Simulation summary

Formula, Space group, Case, Functional, Remark, Result
CoCr3S4Br4, -, "2D sheet, +2.4% uniaxial strain along the shortest lattice vector", DFT (PBEsol), -, lattice constant a 4.704 Å; lattice constant b 6.873 Å; mean distance to the nearest neighbour 2.345 Å; height between the outermost atoms 5.534 Å; shortest distance from Br to its first shell of neighbours 2.402 Å; longest distance from Br to its first shell of neighbours 2.487 Å
Na3TlF6, Fm-3m, -, GW (G0W0@PBEsol), -, computed smallest direct gap 6.871 eV
tetragonal NaC, #142, (001) plane strained biaxially by +0.75%, DFT (PBE), -, "energy relative to the unstrained cell 0.367 meV/atom; mean in-plane stress, positive in tension 0.476 GPa"
orthorhombic Pt3Ge2, #63, "uniaxially strained by +2.4% along [010], zero transverse strain", DFT (PBEsol), -, "density of states within about 0.2 eV of the Fermi level 0.404 states/eV per atom; energy relative to the unstrained cell 6.988 meV/atom; uniaxial stress, positive in tension 5.956 GPa"
orthorhombic GeSnO4, #65, -, DFT (PBE), without LO-TO splitting, highest zone-center phonon frequency 744 cm-1
trigonal InCu2ScO4, #164, -, DFT (PBEsol), -, hole mass (harmonic mean over directions) 2.872 m_e
trigonal V2CN, #164, "uniaxially strained by +2% along [0001], zero transverse strain", DFT (PBEsol), -, "density of states within about 0.2 eV of the Fermi level 0.857 states/eV per atom; spin polarisation near the Fermi level -7.05 %; largest spin moment on one atom 0.203 μB; energy relative to the unstrained cell 8.003 meV/atom; uniaxial stress, positive in tension 14.35 GPa"
monoclinic ZrHf3S7Se, #8, uniaxial strain ∥ [010]: -2.4%, PET-OMat-S+D3(BJ) (machine-learned potential), -, "energy relative to the unstrained cell 5.067 meV/atom; uniaxial stress, positive in tension -3.172 GPa"
infinite-layer FeCaO2, #123, -, SCAN, -, net magnetic moment 0.90 μB/atom
SnSi3O8, Immm, -, DFT (PBE), -, hole mass (harmonic mean over directions) 1.387 m_e; shear modulus (Hill average) 141.9 GPa; Young's modulus (Hill average) 353.9 GPa
rhombohedral SnSiGe2, #160, uniaxial strain ∥ [0001]: +1.6%, revTPSS, -, "density of states within about 0.2 eV of the Fermi level 0.061 states/eV per atom; energy relative to the unstrained cell 2.327 meV/atom; uniaxial stress, positive in tension 1.817 GPa"
Sc3TiN4, Pm-3m, -, LDA (VWN), doubtful, density of states within about 0.2 eV of the Fermi level 0.157 states/eV per atom